DFT results

crystal & space group & method & highest zone-centre vibration of the computed cell [cm⁻¹] & energy of mixing from Ca3Ag3AsP2 and Ca3Ag3SbP2 in the P-62m structure [meV/atom] \\
\hline
Ca6Ag6SbAsP4 & P-6, no. 174 & r²SCAN & 259.8 & 4.241 \\